Calculated properties

Calculations on Cs₂K₂Mg₄SbAs₃ (I4mm) with ωB97X yield a mixing energy relative to CsKMg₂Sb₂ and CsKMg₂As₂ in the P4mm structure of 14.54 meV per atom.